DFT results

Calculations on O_N in GaN with hybrid DFT (HSE06) (remark: this method missed its lab check) yield a highest stable defect charge state of 1 e and a lowest stable charge state of 0.00 e.
With LAK + Boltzmann transport with a constant relaxation time, we obtain for AlZnY (space group P6₃/mmc) (r²SCAN geometry) (remark: the same calculation in r2SCAN missed its lab check on Hall coefficients for a constant mean free path) an ordinary R_H (B ∥ a, B → 0, 295 K) of 0.938 ×10⁻¹⁰ m³/C, a low-field ordinary Hall coefficient R_H at 295 K for B ∥ c of 2.96 ×10⁻¹⁰ m³/C and an ordinary R_H at 295 K (low-field limit, directional average, negative if electron-like) of 1.61 ×10⁻¹⁰ m³/C.
With harmonic transition-state theory on optB88-vdW//rev-vdW-DF2, we obtain for the reaction Al(CH3CH(CH2)CH3)2(EtCp)* → Al(CH3CH(CH2)CH3)2* + (EtCp)* on Al/Co-terminated CoAl(110) (remark: the same calculation in rev-vdW-DF2 missed its lab check on barriers; the program warned about an electronic state) a 200 °C forward rate constant, log10(k/s⁻¹) of 8.1, a 300 °C forward rate constant, log10(k/s⁻¹) of 9.0 and a 400 °C forward rate constant, log10(k/s⁻¹) of 9.7.
With DFT (r2SCAN), we obtain for vanadium at the lanthanum position in A-La₂O₃ (energetically preferred configuration in each charge state) (remark: the supercell may bias an open shell's anisotropy; not checked against measurements) an algebraically smallest eigenvalue of P_ij, the elastic dipole tensor, in the 0 charge state (positive if the crystal expands) of -8.3 eV, an intermediate principal elastic dipole component, charge 0 (sign convention: positive = expansive) of -8.3 eV and a P_1 in the 0 charge state (elastic dipole principal values ordered P_1 ≥ P_2 ≥ P_3, positive for dilatation of the crystal) of -0.1 eV.